## zinc hexafluorotitanate in Fm$\bar{3}$m
G0W0+BSE results
ground-state direct-exciton binding energy: 2.892 eV
lowest bright exciton energy: 6.454 eV
index of refraction at 589 nm (excitons included): 1.542

## Cs$_{2}$ScI$_{5}$ in P4/mmm
HSE06+BSE results
ground-state direct-exciton binding energy: 1.201 eV
lowest bright exciton energy: 2.203 eV

## Si$_{2}$H$_{4}$O$_{2}$SSe in Pc
HSE06+BSE results
ground-state direct-exciton binding energy: 1.779 eV
lowest bright exciton energy: 3.492 eV
index of refraction at 589 nm (excitons included): 2.076

## carbon disulfide in Cmce
HSE06+BSE results
ground-state direct-exciton binding energy: 2.966 eV
lowest bright exciton energy: 3.391 eV

## Sr$_{4}$TaVN$_{2}$O$_{6}$ in Amm2
HSE06+BSE results
ground-state direct-exciton binding energy: 0.525 eV
lowest bright exciton energy: 1.916 eV

## magnesium hexafluorogermanate in P$\bar{3}$1c, at the lattice parameters of MgTiF$_{6}$
HSE06+BSE results
ground-state direct-exciton binding energy: 2.629 eV
lowest bright exciton energy: 6.152 eV
threshold energy for strong absorption (10 per micrometer): 6.046 eV
optical reflectance for 589 nm light: 3.694 %
refractive index at a wavelength of 589 nm: 1.476

## α-carbon tetrafluoride, at 2 GPa
HSE06+BSE results
ground-state direct-exciton binding energy: 3.377 eV
lowest bright exciton energy: 9.934 eV
index of refraction at 589 nm (excitons included): 1.380

## C2H6N10O2 in P-1
HSE06+BSE results
ground-state direct-exciton binding energy: 1.718 eV
lowest bright exciton energy: 3.389 eV
index of refraction at 589 nm (excitons included): 1.883

## beryllium peroxide in Pa$\bar{3}$
HSE06+BSE results
ground-state direct-exciton binding energy: 2.163 eV
lowest bright exciton energy: 4.945 eV
index of refraction at 589 nm (excitons included): 1.907

## lithium tetrachlorogallate in I$\bar{4}$
HSE06+BSE results
ground-state direct-exciton binding energy: 2.233 eV
lowest bright exciton energy: 4.599 eV
index of refraction at 589 nm (excitons included): 1.729

## beta-CuCNS in R3m, +1.6% uniaxial strain along [11-20]
HSE06+BSE results
ground-state direct-exciton binding energy: 0.422 eV
lowest bright exciton energy: 3.224 eV
index of refraction at 589 nm (excitons included): 2.319

## POCl$_{3}$ in Pmn2$_{1}$
HSE06+BSE results
ground-state direct-exciton binding energy: 3.201 eV
lowest bright exciton energy: 4.543 eV
index of refraction at 589 nm (excitons included): 1.635

## C$_{2}$H$_{3}$P in Cmc2$_{1}$
HSE06+BSE results
ground-state direct-exciton binding energy: 2.781 eV
lowest bright exciton energy: 3.887 eV

## KBiZr$_{2}$O$_{6}$ in R3
HSE06+BSE results
ground-state direct-exciton binding energy: 0.488 eV
index of refraction at 589 nm (excitons included): 2.260

## PbH$_{4}$ in I$\bar{4}$3m
HSE06+BSE results
ground-state direct-exciton binding energy: 0.990 eV
lowest bright exciton energy: 4.860 eV
index of refraction at 589 nm (excitons included): 1.905

## CH$_{4}$N$_{2}$Se in Pmc2$_{1}$, at 1 GPa
HSE06+BSE results
ground-state direct-exciton binding energy: 0.975 eV
index of refraction at 589 nm (excitons included): 2.077

## PbAs$_{2}$O$_{2}$F$_{8}$ in P$\bar{1}$
HSE06+BSE results
ground-state direct-exciton binding energy: 2.458 eV
lowest bright exciton energy: 2.534 eV

## krypton in Fm$\bar{3}$m
HSE06+BSE results
ground-state direct-exciton binding energy: 2.014 eV
lowest bright exciton energy: 6.635 eV
index of refraction at 589 nm (excitons included): 1.478
measured: Kr (solid, Fm-3m): exciton binding energy 1.53 eV (depends on the exciton model applied), refractive index 1.367 (at 589 nm, 67 K)

## CH$_{8}$N$_{4}$O$_{4}$Se in P$\bar{1}$, at the lattice parameters of CH$_{8}$N$_{4}$O$_{4}$S
HSE06+BSE results
ground-state direct-exciton binding energy: 2.375 eV
lowest bright exciton energy: 5.085 eV
index of refraction at 589 nm (excitons included): 1.711

## LiScZr$_{2}$O$_{6}$ in R3
G0W0+BSE results
ground-state direct-exciton binding energy: 0.805 eV
lowest bright exciton energy: 5.662 eV
index of refraction at 589 nm (excitons included): 2.151

## CB$_{4}$Cl$_{6}$O in R3m
G0W0+BSE results
ground-state direct-exciton binding energy: 2.477 eV
lowest bright exciton energy: 5.142 eV
index of refraction at 589 nm (excitons included): 1.670

## pyrochlore lanthanum zirconate, (111) in-plane biaxial strain of +2.4%
HSE06+BSE results
remark: doubtful
ground-state direct-exciton binding energy: 0.463 eV
index of refraction at 589 nm (excitons included): 2.141

## Si2H6O2S in Cmcm
HSE06+BSE results
ground-state direct-exciton binding energy: 1.817 eV
lowest bright exciton energy: 2.946 eV
index of refraction at 589 nm (excitons included): 1.855

## MgB2GeO6 in R-3, at 2 GPa
HSE06+BSE results
ground-state direct-exciton binding energy: 0.868 eV
lowest bright exciton energy: 6.090 eV
threshold energy for strong absorption (10 per micrometer): 5.960 eV
optical reflectance for 589 nm light: 8.644 %
refractive index at a wavelength of 589 nm: 1.833

## C2H4O2SSe in Pc
HSE06+BSE results
ground-state direct-exciton binding energy: 2.236 eV

## C$_{4}$H$_{5}$BrN$_{2}$O in P$\bar{1}$, at 2 GPa
HSE06+BSE results
ground-state direct-exciton binding energy: 1.022 eV
lowest bright exciton energy: 3.935 eV
index of refraction at 589 nm (excitons included): 1.937

## chromium hexafluoride in R$\bar{3}$, at 6 GPa
HSE06+BSE results
ground-state direct-exciton binding energy: 1.972 eV
lowest bright exciton energy: 2.419 eV

## germanium disulfide in I$\bar{4}$2d, uniaxial strain ε = -3% along [001]
HSE06+BSE results
ground-state direct-exciton binding energy: 0.598 eV
lowest bright exciton energy: 3.371 eV
index of refraction at 589 nm (excitons included): 2.552
measured: unstrained GeS2 (amorphous): refractive index 2.2 (at 589 nm)

## ScHI$_{2}$ in R3m
HSE06+BSE results
ground-state direct-exciton binding energy: 0.326 eV
lowest bright exciton energy: 2.725 eV
index of refraction at 589 nm (excitons included): 3.060

## KAgC$_{2}$N$_{2}$ in R$\bar{3}$m
HSE06+BSE results
ground-state direct-exciton binding energy: 1.665 eV
lowest bright exciton energy: 3.111 eV
index of refraction at 589 nm (excitons included): 1.809
measured: KAgC2N2 (P-31c): refractive index 1.63 (at 589 nm, along c, 298 K)

## LiAlSiGeO6 in P2, +0.5% biaxial strain in the (010) plane
G0W0+BSE results
ground-state direct-exciton binding energy: 1.285 eV
lowest bright exciton energy: 6.884 eV
index of refraction at 589 nm (excitons included): 1.543

## thiourea phase I (CH$_{4}$N$_{2}$S)
HSE06+BSE results
ground-state direct-exciton binding energy: 1.664 eV
lowest bright exciton energy: 3.672 eV
index of refraction at 589 nm (excitons included): 1.941